Simulation summary

We ran DFT-r2SCAN on interfacial Nb in the Ru(0001)/Ti-TiN(111) coincidence interface (Ti-terminated TiN) (one solute atom per 1.01 nm², matched at 16:13 surface cells, rotated by 13.9°, TiN strained by 0.3% and 0.3%) (remark: not checked against measurements; an idealized interface, with no sites tried inside the TiN; the conductor would break within itself first) and found that its free-surface segregation energy of a solute from a substitutional site in bulk Ru to the Ru fracture surface (negative if bound) is -0.58 eV.